clean 2×1-reconstructed Si(001) surface, band of the Si-Si stretch of SiH2 bonded to two Si (mixed with the motion of the slab's own bonds; Si-Si stretch of SiH2 bonded to Si; one mode per cell) at the reacting site after the step Si2H6(g) → Si2H5* + H* (at the two atoms of one dimer (bare Si and bare Si)), computational cell 2.4 nm² in area
functional: r2SCAN+rVV10
remark: the product may have lower forms
average interatomic distance in the bonds that stretch: 2.343 angstrom
longitudinal Cartesian force constant between the bonded atoms: 8.6 eV/Å²
relative weight of the specified vibration in the band: 55 %

hydroxylated α-cristobalite SiO$_{2}$(101) (single silanols, 4.9 OH/nm²), band of the O-H stretch of OH bonded to Hf (the highest in wavenumber of 3 such; one mode per cell) at the reacting site before the step Hf-O-H* + SiCl4 → Hf-O-SiCl3* + HCl (earlier: HfCl4 binds at O-H and loses Cl as HCl, then H2O replaces the grafted group's Cl with OH, releasing HCl (three times)), computational cell 1.6 nm² in area
functional: r2SCAN+rVV10
average interatomic distance in the bonds that stretch: 0.954 angstrom
longitudinal Cartesian force constant between the bonded atoms: 53.3 eV/Å²

clean β-Si$_{3}$N$_{4}$(0001) slab, band of the C-H stretch of CH3 bonded to C (the 3rd highest in wavenumber of 3 such; one mode per cell) at the reacting site after the step Hf(NEtMe)4 → Hf(NEtMe)3* + NEtMe*, computational cell 1.5 nm² in area
functional: PBEsol
remark: the product may have lower forms
average interatomic distance in the bonds that stretch: 1.121 angstrom